r2SCAN predicts that a defect pair of a vacancy on the N sublattice and a P atom occupying a Si lattice site (V_N–P_Si) in beta-Si3N4 (charge 0, on the N site with 3 Si at 1.73 to 1.74 Å, atom: N with 1 P at 1.72 Å and 2 Si at 1.74 to 1.76 Å, 1.7 Å from the defect) (remark: the vacancy's electrons may be shared out unevenly) has a Bader charge of N (ground state) of -2.23 e and a change in the Bader charge of N (from the perfect crystal) of 0.08 e.